Formula  Symmetry  Method  Remark  Highest phonon wavenumber at q = 0 (without LO–TO splitting) [cm-1]
ZrIrZnIn  F-43m  HSE06 hybrid DFT  without LO-TO splitting  200